Computed values

Crystal & Space group & Case & Functional & Remark & E$_{surf}$ [J m-2] \\
\hline
As$_{2}$CuNiSr(100) surface & No. 119 & 8.3 Å film & MACE-MPA-0 (machine-learned potential) & - & 0.78 \\
ordered Sr$_{0.5}$Ca$_{0.5}$Te(110) surface & No. 123 & 12.9 Å film & DFT-LDA & doubtful: it includes the strain energy of another functional's geometry & 0.39 \\
wurtzite CdS & P63mc & (11-20) surface, 12.6 Å film & Stillinger-Weber (force field) & - & 0.92 \\
CrHfN$_{3}$Ti(010) surface & No. 44 & 8.6 Å film & r2SCAN meta-GGA & - & 1.29 \\
Pb2SnSeTe2 & Imm2 & (100) surface, 6.7 Å film & DFT (PBEsol) & - & 0.50 \\
zinc tin arsenide(11$\bar{2}$0) surface & No. 156 & 8.4 Å film & PET-MAD-S 1.6 (machine-learned potential) & - & 0.57 \\
ordered Cd$_{0.5}$Zn$_{0.5}$S(11$\bar{2}$0) surface & No. 160 & 5.9 Å film & DFT (PBEsol) & - & 0.46 \\
BiNi$_{2}$SbY$_{2}$(11$\bar{2}$0) surface & No. 160 & 4.5 Å film & DFT-LDA & doubtful: it includes the strain energy of another functional's geometry & 1.47 \\
TaNbC & P3m1 & (11-20) surface, 6.2 Å film & PET-OMAD-S (machine-learned potential) & - & 3.38 \\
ordered Hf$_{0.5}$Zr$_{0.5}$Si(010) surface & No. 26 & 10.6 Å film & DFT (PBE) & - & 2.27 \\
vacancy-ordered double perovskite cesium platinum iodide(111) surface & - & 13.0 Å film & DFT (PBE) & doubtful: it includes the strain energy of another functional's geometry & 0.05 \\
NbO$_{8}$TaVW(100) surface & No. 44 & 10.0 Å film & r2SCAN meta-GGA & - & 1.32 \\
ordered Sb$_{2}$Se$_{0.5}$Te$_{2.5}$(010) surface & No. 12 & 4.2 Å film & PBE+D3(BJ) & doubtful: it includes the strain energy of another functional's geometry & 0.50 \\
MoSi$_{6}$W$_{2}$(001) surface & No. 21 & 19.8 Å film & WC & doubtful: it includes the strain energy of another functional's geometry & 2.28 \\
N$_{2}$OSiTi(010) surface & No. 9 & 8.7 Å film & MACE-MPA-0 (machine-learned potential) & - & 1.25 \\
AlInMgO$_{4}$(11$\bar{2}$0) surface & No. 160 & 5.0 Å film & PBE+D3(BJ) & doubtful: it includes the strain energy of another functional's geometry & 1.61 \\